Q: What does DFT (PBEsol) give for In substituting for Ga (site 2 of 6) in Ga6As5Sb (Pm) (1 in 24)?
A: The substitution energy E_sub is 0.31 eV.